Simulation summary

compound & space group & system & theory & remark & total magnetic moment per atom [μ_B/atom] & observed \\
\hline
Cs2CuMnI5Cl & Fmm2 & spins parallel & HSEsol & - & 0.4 & - \\
AgF$_6$NiRb$_2$ & #225 & - & WC & - & 0.1 & - \\
BaIrK$_2$O$_4$ & #119 & - & HSE06 & - & 0.0 & - \\
B$_2$CoO$_6$Pb & #148 & - & HLE16 & - & 0.3 & - \\
CoNiSi$_2$V$_2$ & #115 & under biaxial strain of +1% in the (001) plane & PBEsol & doubtful & 0.1 & - \\
MgNi$_2$O$_3$ & #65 & same cell size and shape as MgCu$_2$O$_3$ & r2SCAN & - & 0.3 & - \\
FeMg6Ge2 & P-62m & -4.5% biaxial strain in the (11-20) plane & HSE06 & - & 0.3 & - \\
AlCoIrMn & #129 & [001] axis strained uniaxially by +0.8% & PBEsol & - & 1.0 & - \\
Co$_8$Nb$_3$Pt & #156 & P = 12 GPa & r2SCAN & - & 0.8 & - \\
Mn3Co3Al5Ge & Cmm2 & - & PBEsol+SOC & - & 0.6 & - \\
γ-Ni & - & [111] axis strained uniaxially by -1.5% & vdW-DF-cx & - & 0.6 & unstrained Ni (Fm-3m): saturation moment per atom 0.6 μB (bulk) \\
FeIO & #13 & - & PBEsol+SOC & - & 0.0 & - \\
CdMnSe$_2$ & #160 & - & PBE0 & not the ground state & 1.2 & - \\
CoIrLaO$_6$ & #149 & P = 2 GPa & HSE06 & - & 0.3 & - \\
CuCl2 & P21/c & - & LDA & - & 0.3 & - \\
Mn$_4$NiPd$_3$ & #139 & same cell size and shape as Mn$_4$Co$_3$Ni & PBEsol & - & 2.0 & - \\